DFT results

formula	space group	functional	phonon mean free path at 50% cumulative lattice thermal conductivity at 300 K (BTE, r2SCAN) [nm]	isotopically pure average lattice thermal conductivity at 300 K (r2SCAN, BTE) [W m-1 K-1]	four-phonon scattering fraction for heat-carrying modes at 300 K from the Boltzmann transport equation with r2SCAN [%]	LTC in the direction of easiest heat flow at 300 K from the phonon Boltzmann equation at the r2SCAN level [W m-1 K-1]	phonon thermal conductivity at 50 nm grain size normalized to the bulk value (r2SCAN with dispersion, 300 K) [%]
CdLiKSe2	P3m1	r2SCAN+rVV10	25.1	2.29	12	2.64	62